DFT results

| crystal | space group | case | theory | remark | result |
|---|---|---|---|---|---|
| the aqueous cleavage of the Si-O bond of Si(CH3)(OH)2-OSiH3 (a cluster model of a low-k organosilicate) by water | - | no further explicit waters, etchant at 1 mol/L, an alternative to the lowest path found, direct path with no adduct | ωB97M-V/C-PCM//B3LYP-D4 | this method missed its lab check | ΔG‡ at 25 °C (maximum rise in G from the reactants or any prior minimum) 152.9 kJ mol⁻¹ |
| zinc-blende InP | F-43m | vacancy-assisted diffusion of substitutional Be on In sites, path: the lowest for long-range travel, charge -4 | GGA-PBEsol | the pair may not be bound; the same calculation in r2SCAN missed its lab check | activation volume for migration (positive when the barrier increases with pressure) 7.0 Å^3; strain derivative of the migration barrier for biaxial strain in the (001) plane (tensile positive), minimum over orientations -54 meV/%; strain derivative of the migration barrier for biaxial strain in the (001) plane (tensile positive), maximum over orientations 30 meV/%; (∂Em/∂ε)_min over orientations, uniaxial stress along [110], tension positive -37 meV/%; highest change in migration barrier per unit tensile strain over all orientations, uniaxial stress along [110] 42 meV/% |
| NbN | P-6m2 | Au at the Nb position (Au_Nb), rich limits set by the pure elements or spontaneous vacancies, ignoring other compounds | r2SCAN meta-GGA | not checked against measurements | heat of solution of bulk gold at the Nb-rich limit 5.69 eV; heat of solution of bulk gold at the N-rich limit 3.03 eV |
| an O vacancy with added S near the interface of orthorhombic Hf0.5Zr0.5O2(100) on amorphous SiO2 | - | 0.3 Å into the orthorhombic Hf0.5Zr0.5O2 from interface 1 | HSE06 hybrid DFT | one site in one model; the passivant doesn't stay bonded at the defect; its depth differs with its charge; this method missed its lab check | one third of the trace of the 33S hyperfine tensor A, atom with the most spin, charge state +5 40.8 MHz |
| hydroxylated monoclinic HfO2(-111) with 2.3 terminal and 2.3 bridging OH/nm² | - | reaction O-H* + O-Ga(OH)2* → (O)2Ga(OH)* + H2O (condensation; following O-H* + GaMe3 → O-GaMe2* + CH4 and then O-GaMe2* + H2O → O-GaMe(OH)* + CH4 and then O-GaMe(OH)* + H2O → O-Ga(OH)2* + CH4; the grafted Ga is bonded to one O and one OH of the surface), 1.31 nm² cell | transition-state theory on rev-vdW-DF2//r2SCAN+rVV10 | not checked against measurements; the products lie above the transition state | log10 k (k in s⁻¹) at 100 °C -2.9; log10 k (k in s⁻¹) at 200 °C 0.3; log10 k (k in s⁻¹) at 300 °C 2.4; log10 k (k in s⁻¹) at 400 °C 3.9 |
| low-cristobalite SiO2 (101) facet terminated by single silanols at 4.9/nm² | - | O atom (in C3H9O4Si; bonded to 2 O) of the adsorbed product of the step O-SiMe2(OMe)* + O3 → O-SiMe(OMe)(OOOMe)* (earlier: SiMe2(OMe)2 binds at O-H and loses OMe as MeOH), coverage 0.61 per nm² | r2SCAN on r2SCAN+rVV10 geometries | the product may have lower forms | ground-state QTAIM charge of O -0.06 e |
| TaB2 | P6/mmm | W at the Ta position (W_Ta) | optB86b-vdW on r2SCAN geometries | not checked against measurements | solution energy of W relative to bulk W and bulk Ta 1.82 eV |
| Ge(OH)3-OSiH3 + H3O⁺ acid hydrolysis reaction (aqueous, Ge-O cleavage, SiGe oxide cluster model) | - | 6 further explicit waters, etchant at 1 mol/L, associative path | r2SCAN-D4/SMD//B3LYP-D4 | this method missed its lab check; in ωB97M-V/SMD it lies below a neighboring minimum, so is no barrier from that side; probably too high, as the hydronium must stay beside the bond | ΔG‡ of TS2 (2 H transfers) measured from the separated reactants at 25 °C 27.6 kJ mol⁻¹ |
| nitrogen dangling bond with three Ga neighbours plus an added F atom, near the interface of SiO2 grown on the polar faces of GaN | - | 1.1 Å into the GaN from interface 2, the N face, (000-1), of GaN against SiO2 | HSE06 hybrid DFT | one site in one model; a lower structure may be missing; the passivant doesn't stay bonded at the defect; the defect moves or rebonds away from this site; this method missed its lab check | E(0/-1) − EV, with EV of GaN 2.10 eV; E(-1/-2) − EV, with EV of GaN 2.24 eV |
| bare (0001)-oriented α-Al2O3 substrate | - | ordered monolayer of the phosphonic acid C6H2F5O3P (R-PO(OH)2 → RPO3H* + H*, R = pentafluorophenyl, H* on a surface anion), 3.41 molecules per nm², 2 per cell | rev-vdW-DF2 | this kind of calculation missed its lab check; protons moved, so the layer isn't quite the equation's product; includes a rearrangement of the surface | d_SAM (top uncoated-surface atom to top adsorbate atom, excl. H) 8.5 Å |
| Br-covered Rh(100) at a coverage of 10.5 Br atoms/nm², starting from the clean surface | - | reaction 1/2 Br2(g) → Br(surface), 1.15 nm² cell | r2SCAN+rVV10 | this method missed its lab check; a rebuilt layer, which a real surface needn't reach; its electronic state is in doubt; r2SCAN+rVV10's magnetism here may be an artefact | integral reaction energy at this coverage, averaged from zero coverage -1.81 eV; mean ΔE_rxn from 7.0 nm⁻² up to this coverage -0.61 eV |
| reaction Ir(EtCp)(chd)* → Ir(EtCp)* + chd* on Ir(211) precovered with 5.5 H per nm² | - | 1.82 nm² cell, chd: 1,3-cyclohexadiene | optB88-vdW//rev-vdW-DF2 | the same calculation in rev-vdW-DF2 missed its lab check on clean surfaces' barriers; DFT didn't follow the whole path; the saddle is mainly another motion than the bond's breaking | apparent activation barrier, referenced to the gas-phase reactant -1.94 eV |
| InGaZnO4 | P2/m | W on In's site next to Zn on Ga's site, Ga and Zn ordered in rows, charge +1, spin 1/2, on the In site with 6 O at a mean 2.19 Å, about C1 symmetry, nucleus: Ga with 5 O at 1.86 to 2.12 Å, 3.64 Å from the atom with the most spin | HSE06 hybrid DFT | the isotropic part lacks core polarization | gallium-69 contact hyperfine constant 32.0 MHz; ⁶⁹Ga anisotropic hyperfine parameter b (A∥ = a + 2b) 1.41 MHz |
| zinc-blende CdTe | F-43m | Sb at the Cd position (Sb_Cd) | HSE06 hybrid DFT | - | FWHM at room temperature of the luminescence from hole capture by a centre of charge 0 0.42 eV |
| the reaction Mo((CH3)3CN)2(NH2)* → Mo((CH3)3CN)(NH2)* + (CH3)3CN* on Mo/N-terminated β-Mo2N(001) | - | - | rev-vdW-DF2 | this method missed its lab check; the program warned about an electronic state; only an estimate, as no saddle converged | intrinsic activation energy of the surface step, from the adsorbed reactant 0.89 eV |
| cubic TiSrO3 | Pm-3m | Ce at the Sr position (Ce_Sr) | r2SCAN meta-GGA | - | nearest-neighbor Ce-O distance (charge state +2) 2.38 Å; off-centre displacement of the Ce atom at charge +2 0.17 Å; nearest-neighbor Ce-O distance (charge state +1) 2.52 Å; off-centre displacement of the Ce atom at charge +1 0.02 Å |